DFT results

Within r2SCAN+U+rVV10, MnGa$_2$I$_2$Br$_6$ (C2/m) is found to have an electron density of states mass of 0.67 m_e, an effective density of conduction states at 300 K of 1.4e+19 per cm³, a distance to the next conduction band of its spin of 0.40 eV, a hole mass of 4.0 m_e, a hole density of states mass of 4.3 m_e and an effective density of valence states at 300 K of 2.3e+20 per cm³. Within r2SCAN+U shifted to the HSE06 gap, sodium lead uranium chloride (Na$_2$PbUCl$_8$) (P2/m) is found to have a refractive index at 589 nm (at 39° from a) of 1.72, a refractive index at 589 nm (along b) of 1.79 and a refractive index at 589 nm (at 41° from c) of 1.80. Within DFT (r2SCAN), recoil-free γ-ray resonance absorption by antimony-121 in ZrTiSbP (P$\bar{3}$m1) is found to have an isomer shift against InSb (Sb) of 1.06 mm/s, a quadrupole coupling (Sb) of 2.89 mm/s, a field gradient Vzz (Sb) of -6.58 ×10²¹ V/m² and a field gradient's asymmetry (Sb) of 0.00. Pt2PdAl (Fmmm) was studied in DFT (r2SCAN), where its mean Bader basin volume (Pt) equals 18.8 Å³, its mean Bader basin volume (Pd) equals 15.8 Å³ and its mean Bader basin volume (Al) equals 5.1 Å³. Within DFT (r2SCAN), Cs3NaBe2Cl8 (P-3m1) is found to have a r2SCAN gap without the coupling of 6.27 eV. Within DFT (r2SCAN), Y$_6$SiSe$_2$S$_3$ (C2/m) is found to have a permittivity at 633 nm (ε1) of 0.83 and a permittivity at 633 nm (ε2) of 2.6. Within DFT (r2SCAN), the Ta-V-Rh compound Ta$_2$VRh$_9$ (P4/mmm) is found to have a nearest neighbours (Rh–Rh) of 2.66 Å, a nearest neighbours (V–Rh) of 2.66 Å and a nearest neighbours (Ta–Rh) of 2.71 Å. Within r2SCAN+rVV10, radium yttrium bromide (RaYBr$_5$) (C2/c) is found to have a nearest neighbours (Y–Br) of 2.85 Å and a nearest neighbours (Ra–Br) of 3.40 Å. cesium gold hydride (Cs$_2$AuH$_5$) (I4mm) was studied in DFT (r2SCAN), where its distance to the next valence band equals 2.50 eV. Within r2SCAN+rVV10, calcium gallium antimonide (Ca$_5$Ga$_2$Sb$_6$) (Pbam) is found to have an electron mass (along c) of 0.15 m_e, an electron mass (along b) of 0.32 m_e and an electron mass (along a) of 1.5 m_e. Co2Ni5Pt2 (C2/m) was studied in DFT (r2SCAN), where its plasma frequency equals 5.37 eV, its rms Fermi velocity equals 3.69 ×10⁵ m/s, its resistivity times mean free path equals 8.82 ×10⁻¹⁶ Ω m², its lowest plasma frequency equals 5.16 eV, its highest plasma frequency equals 5.74 eV and its resistivity times mean free path along best axis equals 7.69 ×10⁻¹⁶ Ω m². Within r2SCAN + SOC, Rb3NbTe2Se2 (Fmm2) is found to have a r2SCAN gap with the coupling of 1.59 eV.